Calculations on monoclinic Ba₃AlP₃ (P2₁/c) with r2SCAN+rVV10 yield a formation enthalpy of -1.2 eV atom⁻¹. Calculations on monoclinic DyTmO₂(OH)₂ (Pm) with r2SCAN meta-GGA yield a formation enthalpy of -2.9 eV atom⁻¹. Calculations on monoclinic Ag₂In₂Ga (C2/m) with r2SCAN meta-GGA yield a formation enthalpy of 0.1 eV atom⁻¹. With r2SCAN meta-GGA, we obtain for rhombohedral RbRhS₂ (R3̄m) a formation enthalpy of -0.9 eV atom⁻¹.